First-principles data

* Ga3Al (I4/mmm): r²SCAN interband ε2 (3 eV) 4.0, interband ε2 (5 eV) 0.78
* ScTaNb2C4 (P2/m): r²SCAN interband ε2 (3 eV) 12, interband ε2 (5 eV) 12
* Y₃Sc₃ReTe₂ (P-62m): r²SCAN mean Bader basin volume (Y) 18.8 Å³, mean Bader basin volume (Sc) 14.0 Å³, mean Bader basin volume (Re) 46.4 Å³, mean Bader basin volume (Te) 39.6 Å³
* Ti₂TaZn (P4/mmm): r²SCAN magnetisation 0.25 T, spin polarisation at Fermi level 20 %
* SrScO(AsO₄) (C2/c): r²SCAN shear modulus 37.3 GPa, Young's modulus 99.2 GPa, Poisson ratio 0.33, density 4.34 g/cm³, hydrostatic bulk modulus 95.3 GPa, universal anisotropy index 5.2
* YMgAgAu (F-43m): r²SCAN interband ε2 (0.5 eV) 84, interband ε2 (0.75 eV) 45, interband ε2 (1 eV) 21, interband ε2 (1.25 eV) 11, interband ε2 (1.5 eV) 8.0, interband ε2 (2 eV) 4.5
* Y₂NbRu₂ (Immm): r²SCAN absorption of a small sphere in water (400 to 700 nm) 13 μm²/μm³, absorption of a small sphere in water (700 to 1350 nm) 4.2 μm²/μm³
* ErPdCu₄ (F-43m): r²SCAN states at the Fermi level per eV per atom of its element (Er 5d) 1.35, states at the Fermi level per eV per atom of its element (Pd 4d) 0.14, states at the Fermi level per eV per atom of its element (Cu 3d) 0.17